Calculated properties

AlCl3 adsorbed on α-cristobalite SiO2(101) with 4.9 single silanols per nm², coverage 0.61 per nm², intact | RPA@PBEsol//r2SCAN+rVV10 (remark: not checked against measurements; counts from the monomer, though the vapour can be largely dimers) | adsorption energy, negative when adsorption is favourable: -1.53 eV
ClF3 on rutile TiO2(110) with a chlorinated surface of 2.6 terminal and 2.6 bridging Cl per nm², intact molecule, surface coverage 0.87 nm^-2 | HSE06-D3//r2SCAN+rVV10 (remark: not checked against measurements; depends on the slab's thickness; at best metastable, as a reacted form is lower in r2SCAN+rVV10) | adsorption energy, negative when adsorption is favourable: -0.93 eV
adsorbed CH3CCH on Sc–Si-terminated ScSi(010) (lattice constants ordered c < a < b) | RPBE//rev-vdW-DF2 (remark: the same calculation in rev-vdW-DF2 missed its lab check) | surface binding energy of the adsorbate, E_b (negative if bound): -0.95 eV | ΔE_form (ref. CH4(g) and H2(g)): 4.02 eV
CH2 adsorbed on bare Co(0001), coverage 1.19 per nm², intact | rev-vdW-DF2 (remark: the same calculation in r2SCAN+rVV10 missed its lab check) | adsorption energy, negative when adsorption is favourable: -4.24 eV
iodine adatom on the (111) surface of iridium | rev-vdW-DF2 (remark: this method missed its lab check) | surface binding energy of the adsorbate, E_b (negative if bound): -3.13 eV | ΔE_form (ref. HI(g) and H2(g)): -2.00 eV
Cl adsorbed on the clean m-HfO2(-111) surface, coverage of 0.76 nm⁻² | rev-vdW-DF2//r2SCAN+rVV10 (remark: not checked against measurements) | adsorption energy, negative when adsorption is favourable: -1.50 eV | ΔE_ads relative to ½ Cl2(g): -0.08 eV
Ti(C6H6)2 adsorbed on N/Ti-terminated TiN(100) | r2SCAN+rVV10//rev-vdW-DF2 (remark: the same calculation in rev-vdW-DF2 missed its lab check) | surface binding energy of the adsorbate, E_b (negative if bound): -1.15 eV | formation energy with Ti(s), CH4(g) and H2(g) as reference states: 13.16 eV
TiCl3 adsorbed on Al-terminated Al3Ti(110) | r2SCAN+rVV10//rev-vdW-DF2 (remark: the same calculation in rev-vdW-DF2 missed its lab check; may include the slab's own magnetism) | surface binding energy of the adsorbate, E_b (negative if bound): -2.69 eV | formation energy with Ti(s), HCl(g) and H2(g) as reference states: -5.73 eV